Simulation summary

Calculations on W2CoRu5 in I4/mmm with OFR2 yield a density of states within about 0.4 eV of the Fermi level of 0.872 states/eV per atom.